Q: What does transition-state theory on HSE06-D3(BJ)//r2SCAN+rVV10 give for the reaction H* + H* → H2(g) (recombinative desorption) at neighbouring atoms of two dimers in one row (Ge-H and Ge-H) on H-covered Si(001)-2×1 (2.36 nm² cell) (remark: r2SCAN+rVV10 missed its lab check on barriers)?
A: The log10 of the rate constant of crossing the barrier in s⁻¹ (400 °C) is 1.4, the log10 of the rate constant of crossing the barrier in s⁻¹ (600 °C) is 4.4, the log10 of the rate constant of crossing the barrier in s⁻¹ (800 °C) is 6.2 and the log10 of the rate constant of crossing the barrier in s⁻¹ (1000 °C) is 7.5.

Task: estimate the harmonic transition-state theory on r2SCAN+rVV10//rev-vdW-DF2 result for the elementary step CH3CH* → CH3* + CH* on θ-CuAl2(001) with Al termination (remark: the same calculation in rev-vdW-DF2 missed its lab check on barriers).
Answer: log10 of the forward rate constant in s⁻¹ (200 °C) -4.2, log10 of the forward rate constant in s⁻¹ (300 °C) -1.1, log10 of the forward rate constant in s⁻¹ (400 °C) 1.1 and log10 of the backward rate constant in s⁻¹ (300 °C, per site at unit coverages) -2.8

Q: What does rev-vdW-DF2 give for Ru(chd)(CO)3 adsorbed on Ru(0001) precovered with 10.1 O per nm² (1.59 nm² cell, chd: 1,3-cyclohexadiene)?
A: The shortest bond from adsorbate Ru to surface Ru is 2.73 Å, the shortest bond from adsorbate C to surface Ru is 2.19 Å, the shortest bond from adsorbate O to surface Ru is 2.15 Å, the longest Ru-C bond length within the adsorbate is 2.26 Å, the longest C-C bond length within the adsorbate is 1.54 Å and the longest C-O bond length within the adsorbate is 1.25 Å.

Q: What does HSE06 on r2SCAN geometries give for an O atom (bonded to 2 In and 1 Ga; to 2 In, 1 Ga and 1 Zn without the defect; 2.74 Å from the defect) at an O vacancy holding one H (charge +1; as H on metal; the missing O was bonded to 2 In and 2 Zn; nearest metals Zn at 1.9 Å, In at 2.0 Å, In at 2.4 Å, Zn at 2.5 Å and Zn at 3.8 Å) in amorphous InGaZnO4 (remark: such values missed their lab check; a learned potential made the glass)?
A: The quadrupole coupling C_Q of ¹⁷O is 5.25 MHz.

Task: estimate the transition-state theory on r2SCAN+rVV10 (no better than guessing on published processes) result for the initial uptake of MoO2Br2 with no inhibitor on bare Mo(110) as against amorphous SiO2 with 4.1 × 10¹⁴ OH/cm² (P_prec = 10 Pa) (remark: this method missed its lab check on sticking probabilities; first steps on ideal surfaces, not a film's selectivity; one patch of a glass that a learned potential made; the limits are for a further step that takes 1 s or no time; the slab has a lower form; this approach missed its lab check on selectivity; uptake on Mo(110) may be too high).
Answer: lower limit of log10 of the uptake rate on Mo(110) over that on SiO2 (250 °C) 2.2, lower limit of log10 of the uptake rate on Mo(110) over that on SiO2 (400 °C) 2.8, lower limit of log10 of the uptake rate on Mo(110) over that on SiO2 (550 °C) 3.2, upper limit of log10 of the uptake rate on Mo(110) over that on SiO2 (250 °C) 4.6, upper limit of log10 of the uptake rate on Mo(110) over that on SiO2 (400 °C) 4.7 and upper limit of log10 of the uptake rate on Mo(110) over that on SiO2 (550 °C) 4.7

Q: What does HSE06-D3//r2SCAN+rVV10 give for SiH(NMe2)3 adsorbed on bare α-quartz SiO2(0001), closed by siloxane bridges (0.70 intact molecules per nm²) (remark: not checked against measurements)?
A: The adsorption energy (negative if bound) is -0.64 eV.

Q: What does DD-r2SCAN give for a molybdenum interstitial defect in α-aluminum(III) oxide [R-3c] (most stable geometry for each charge state) (remark: not checked against measurements)?
A: The relaxation volume (charge +1, Fermi level at the valence band top) is 17.6 Å³ and the relaxation volume (charge +1, Fermi level at the conduction band bottom) is 25.6 Å³.

Q: What does DLPNO-CCSD(T)/CBS//B3LYP-D4 plus ωB97M-V/SMD solvation give for Si–Si bond cleavage in the silicon cluster model Si(SiH3)(OH)2-SiH3 by HF with HCl in aqueous solution (associative route in 1 M pre-associated etchant with 3 extra explicit solvent waters) (remark: this method missed its lab check)?
A: The Gibbs energy barrier at 25 °C (largest rise from the reactants or any minimum reached first) is 90.1 kJ/mol and the log10 of the Eyring rate per bond in s⁻¹ (25 °C, 1 mol/L of preassociated etchant) is -3.0.

Q: What does PW6B95-D3(BJ)//ωB97X-D3(BJ) give for gas-phase ligand exchange between Co(CH2CHCH2)(CO)3 and Al(CH3)2Cl to form CoCl(CO)3 and Al(CH2CHCH2)(CH3)2 (remark: not checked against measurements)?
A: The reaction enthalpy at 298 K is 78.5 kJ/mol.

Task: estimate the LDA result for oxygen-deficient Al-doped rutile TiO2 (2 Ti-site Al and 1 O vacancy in 16 f.u.) (lowest-energy configuration found, (110) film epitaxially strained to RuO2, space group Cm, axes of the ideal rutile cell with a ≤ b) (remark: not checked against measurements; the rutile cell can't hold a distortion that may lower it; for one orientation of the dopants; the cell is polar, so this may be a frozen ferroelectric's response; undoped rutile TiO2 comes out much too soft; includes local shifts around the defects).
Answer: ionic polarization from formal charges 20.8 μC/cm²

Task: estimate the CCSD(T)-corrected RPA+rSE//r2SCAN+rVV10 result for H2O on the fully Si–CH3 terminated Si(111) surface (0.87 intact molecules per nm²) (remark: not checked against measurements).
Answer: adsorption energy (negative if bound) -0.10 eV

Task: estimate the optB88-vdW//r2SCAN+rVV10 result for the reaction [CH3S]* + HfCp(NMe2)3 → NMe2* + [CH3S]Hf(C5H5)(NMe2)2 (HfCp(NMe2)3 = (cyclopentadienyl)tris(dimethylamido)hafnium) at a full inhibitor layer of methanethiol (bound by MeSH → CH3S* + ½ H2; 6.1 per nm²), less one molecule per cell, on clean Cu(111) (surface cell area 1.48 nm²) (remark: not checked against measurements).
Answer: transition-state energy (relative to the separated reactants) 0.66 eV, activation barrier (from the adsorbed state) 1.73 eV, reaction energy (from the separated reactants to the adsorbed products) 0.22 eV and reaction energy (from the separated reactants to the separated products) 1.19 eV

Task: estimate the PBEsol (partly with r2SCAN force constants) + T-matrix and Boltzmann transport result for a ruthenium atom occupying a silicon lattice site in 4H-carborundum [P63mc] (4H phase, neutral defects on hexagonal Si sites, average over crystal directions) (remark: the same calculation in r2SCAN missed its lab check; rough, as it's largely extrapolated to long waves; from a small supercell, whose images affect the defect strongly).
Answer: lattice thermal conductivity at 300 K (1e21 defects/cm³) 59.1 W/(m K)

Q: What does ωB97X-D3(BJ) give for gaseous CoS2⁺ (quintet, rearranged, cation of: cobalt disulfide) (remark: a ground state's spin is unsure)?
A: The Hirshfeld charge on the Co atom is 0.68 e, the Hirshfeld charge on each S atom is 0.16 e, the Hirshfeld spin population on the Co atom is 2.45 and the Hirshfeld spin population on each S atom is 0.78.

Task: estimate the HISS result for regular Al-O bond near the a-ZrO2/a-Al2O3 interface (1.0 Å into the amorphous Al2O3 from interface 1, total charge 0, reaction: among the atoms of Al-O + HF, a step that breaks Zr-F, Zr-F, O-Al, O-H and Al-O and forms O-H, Al-F and Al-F) (remark: one path at one site in one model; an end point may not be fully relaxed; not checked against measurements).
Answer: energy of the initial state relative to the neutral site alone and HF in the gas -0.21 eV and energy of the final state relative to the neutral site alone and HF in the gas -0.48 eV

Q: What does B2GP-PLYP-D3(BJ)//ωB97X-D3(BJ) give for the gas-phase dissociative electron attachment e⁻ + SnFI2 → SnFI + I⁻ (remark: not checked against measurements)?
A: The thermochemical threshold energy at 0 K is -2.08 eV.